Au5Sn (C2/m) | r2SCAN meta-GGA | lowest optical phonon at the zone centre (negative if imaginary): 30.04 cm⁻¹
hafnium zirconium sulfide (HfZr4S10) (C2/m) | r2SCAN+rVV10 | lowest optical phonon at the zone centre (negative if imaginary): 51.08 cm⁻¹